Calculated properties

InGaZnO4 [P2/m], vacancy of O next to a vacancy of Zn, Ga and Zn ordered in rows, charge 0, on the O site with 2 Ga at 1.88 to 2.15 Å and 2 Zn at 1.97 Å, atom: O with 2 Ga at 1.83 Å and 1 Zn at 2.14 Å, 2.1 Å from the defect
functional: PBEsol ΔSCF on r2SCAN geometries
remark: such values missed their lab check
oxygen 1s core-electron binding energy minus its value at the same site in the defect-free lattice: -0.85 eV
ΔE_B(O 1s) relative to the perfect-crystal O site average: -0.59 eV